potassium samarium telluride (KSmTe2) in R-3m / r2SCAN+rVV10 (remark: 4f moments left out) / net magnetic moment 0.00 μB/atom
ZrAuIn intermetallic in F-43m / r2SCAN / electronic permittivity by r2SCAN 20.49
potassium vanadium selenide (K3VSe4) in I-42m / G0W0 with spin-orbit coupling / calculated band gap 3.15 eV
TiK2TeO6 in R3 / r2SCAN+rVV10 / net magnetic moment 0.00 μB/atom
copper indium telluride (Cu3InTe4) in P-4m2, neutral copper-site vacancy, in the copper-rich limit / r2SCAN+rVV10 / formation energy 0.65 eV
gallium hafnium nitride (GaHf3N2) in P63/mmc / r2SCAN+rVV10 / volume 14.0 Å³/atom
yttrium aluminum iridium oxide (Y24Al7IrO48) in P1 / r2SCAN / shear modulus 68 GPa / Young's modulus 177 GPa
silver cadmium tin telluride (Ag2CdSnTe4) in I-4 / HSE06 / calculated least direct gap 0.77 eV
silver mercury gallium selenide (AgHg2GaSe4) in I-42m, neutral selenium-site vacancy, in the selenium-rich limit / r2SCAN+rVV10 / formation energy 1.73 eV
ScZrAs2 in I41/amd / r2SCAN / volume 20.3 Å³/atom
cadmium zinc selenide (Cd3ZnSe4) in I-42m / r2SCAN+rVV10 / hole mass in the lightest direction 0.71 mₑ / hole mass in the heaviest direction 0.75 mₑ / distance from the holes' edge to the other spin's 0.00 eV / holes' distance to the next band at their edge 0.00 eV
(100) Be2La2GeO7 surface in P-421m / r2SCAN / surface energy 1.16 J/m2
barium bismuth oxide (Ba10Bi4O3) in I4/mmm / r2SCAN+rVV10, at 300 K with vibrations / volume at 300 K with vibrations by r2SCAN 34.38 Å³ per atom
MgCu5Ga7 intermetallic in Imm2 / r2SCAN / bulk modulus 101 GPa
orthorhombic MgGeN2 in Pna21 / r2SCAN, averaged at 300 K, over all directions / mean hole mass 1.09 mₑ
MnGeO3 ilmenite / HSE06 / calculated band gap 3.55 eV